Calculations on the (302) surface of Ga2Au2Ba in Pnma, orthorhombic with DFT (r2SCAN) yield a surface formation energy of 0.7 J m⁻².
With r²SCAN+rVV10, we obtain for Al2MgLi3 in I41/amd, tetragonal (remark: 43% if the elements aren't told apart) a percentage area of the main crystallographic form in the equilibrium habit of 24 %.
With r²SCAN+U, we obtain for CrCuF6 in R-3, rhombohedral a mean atomic volume of 11 Å³/atom.
With DFT (r2SCAN), we obtain for MgAg2GeO4 in I-4, tetragonal a ρ_calc of 5.70 g cm⁻³, an E_hull (compound itself excluded from the hull) of 42 meV/atom and a cohesion energy of 4.32 eV per atom.
Calculations on In2Te3 in Imm2 with r²SCAN+rVV10 yield a bulk modulus K of 25 GPa.
With DFT (r2SCAN), we obtain for a neutral Te vacancy in BeCu2SiTe4 in I-4, tetragonal a change in total supercell magnetisation on introducing a vacancy of 0.00 Bohr magnetons.
Calculations on SnAg2Sc in P4/mmm, tetragonal with DFT (r2SCAN) yield a computed E_gap of 0.0 eV.
With hybrid DFT (HSE06), we obtain for ZnAl2Te4 in I-4 (carriers: electrons) a smallest vertical energy difference, up to 5 eV, between the electron band and the next band near the conduction band edge in HSE06 of 0.21 eV.
Calculations on CuPbAsO4 in P-1, triclinic with hybrid DFT (HSE06) yield a computed E_g (direct) of 3.48 eV and a computed E_g^SOC of 3.04 eV.
Calculations on HfCu2Ba2S5 in C2/m, monoclinic with DFT (r2SCAN) yield a computed E_gap of 0.4 eV.
Calculations on Al5Pd2 in P63/mmc, hexagonal with DFT (r2SCAN) yield an enthalpy of formation of -0.5 eV per atom.
Calculations on scandium dioxide (ScO2) in C2/m, monoclinic with hybrid DFT (HSE06) yield a computed E_g (direct) of 5.53 eV.
With HSEsol, we obtain for Mg2Ge3O8 in P4332 a computed E_gap of 5.5 eV.
Calculations on Br on S's site in BiIn3S4 in Cc with a hydrogen-like model (on r²SCAN+rVV10's band mass) (remark: a hydrogen-like estimate) yield a donor level below the CBM (HSE06) of 0.01 eV and a distance of the deepest charge transition level from the closer band edge, calculated with HSE06 of 0.01 eV.
Calculations on the (130) surface of ZnHf3N in Cmcm, orthorhombic with the study of adsorption in HSE06+D4 (starting from r²SCAN's structures) yield an adsorption energy of hydrogen from HSE06 with the D4 dispersion correction of -1.39 eV.
With HSE06, as a correction to r²SCAN+rVV10, we obtain for the (0001) surface of tetradymite-type Sb2Te2Se a HSE06-calculated ionization energy (IE) of 4.49 eV and a depth of the HSE06 conduction band minimum below the vacuum level of 4.19 eV.